| Crystal | Symmetry | System | Theory | Mean bond length at the Zr site for 16-fold coordination [Å] |
|---|---|---|---|---|
| orthorhombic ordered Hf₀.₅Zr₀.₅Ni₂Si₂ | Cmme | 2:2 superlattice | DFT-r2SCAN | 2.969 |